Calculated properties

Compound  Space group  Case  Functional  Remark  Result
AlTe8V4  F-43m, no. 216  -  r2SCAN  -  electronic density of states near the Fermi level (within about 0.4 eV) 0.352 states/eV per atom; spin polarization around the Fermi energy 78.82 %; largest atomic spin magnetic moment 1.940 Bohr magnetons
HfZrTi2N2  P21  -1.2% biaxial strain in the (010) plane  LDA  -  electronic density of states near the Fermi level (within about 0.4 eV) 0.526 states/eV per atom
HfN3Zr2  P2/m, no. 10  -  PBEsol  -  electronic density of states near the Fermi level (within about 0.4 eV) 0.320 states/eV per atom
FeB-type HfSi  -  -  WC  -  electronic density of states near the Fermi level (within about 0.4 eV) 0.273 states/eV per atom
C3N3Nb2Zr4  P-3m1, no. 164  P-3m1-ordered, unlike-pair fraction 17%  PBEsol  -  electronic density of states near the Fermi level (within about 0.4 eV) 0.282 states/eV per atom; total energy with respect to the P-3m1 configuration with 33% unlike-atom pairs 9.875 meV/atom
AsClMn2  P4mm, no. 99  (001) in-plane biaxial strain of +2.4%  LDA  doubtful  electronic density of states near the Fermi level (within about 0.4 eV) 0.389 states/eV per atom
ordered Ta0.75Nb0.25Co2  R3m, no. 160  FM  PBEsol  -  electronic density of states near the Fermi level (within about 0.4 eV) 1.427 states/eV per atom; spin polarization around the Fermi energy -6.28 %; largest atomic spin magnetic moment 0.223 Bohr magnetons
Mo3ReS6Se2  Cm  -0.75% biaxial strain in the (100) plane  GFN1-xTB (tight binding)  -  electronic density of states near the Fermi level (within about 0.4 eV) 0.240 states/eV per atom
MoN3Nb2  P-6m2, no. 187  -  rSCAN  -  electronic density of states near the Fermi level (within about 0.4 eV) 0.345 states/eV per atom
NbO8TiV2  Cmmm, no. 65  -  vdW-DF-cx  -  electronic density of states near the Fermi level (within about 0.4 eV) 0.445 states/eV per atom; spin polarization around the Fermi energy 90.26 %; largest atomic spin magnetic moment 1.336 Bohr magnetons
Al12Nb  Im-3, no. 204  -  PBE  -  electronic density of states near the Fermi level (within about 0.4 eV) 0.467 states/eV per atom
Fe3Co2Ni  P2/m  -  LDA  -  electronic density of states near the Fermi level (within about 0.4 eV) 0.980 states/eV per atom; spin polarization around the Fermi energy -64.10 %; largest atomic spin magnetic moment 2.707 Bohr magnetons
Mn3PtNi8  P4/mmm  +2.4% biaxial strain in the (001) plane  PBE  -  electronic density of states near the Fermi level (within about 0.4 eV) 1.028 states/eV per atom; spin polarization around the Fermi energy -4.42 %; largest atomic spin magnetic moment 3.431 Bohr magnetons; E_strained − E_unstrained 8.918 meV/atom; mean in-plane stress (negative in compression) 4.889 GPa
ordered Ta0.5Nb0.5W  P2/m, no. 10  -  PBE  -  electronic density of states near the Fermi level (within about 0.4 eV) 0.730 states/eV per atom
CoFe9Pd2  P4/mmm, no. 123  (001) in-plane biaxial strain of -0.75%  PBEsol  -  electronic density of states near the Fermi level (within about 0.4 eV) 0.874 states/eV per atom; spin polarization around the Fermi energy -40.86 %; largest atomic spin magnetic moment 2.803 Bohr magnetons; E_strained − E_unstrained 0.615 meV/atom; mean in-plane stress (negative in compression) -0.979 GPa
HfSiTa  Pnma, no. 62  -  r2SCAN  -  electronic density of states near the Fermi level (within about 0.4 eV) 0.459 states/eV per atom